In₂Ga₂PSb₃ [R3̄m, #166], neutral interstitial indium (Inᵢ), 32-atom cell, from the pure elements; r2SCAN+SOC (remark: doubtful: it includes the strain energy of another functional's geometry); formation energy: 0.67 eV
VRu4Si3 [P4/mmm], neutral Ru-on-V antisite, 32-atom cell, from the pure elements; DFT (r2SCAN); formation energy: 2.44 eV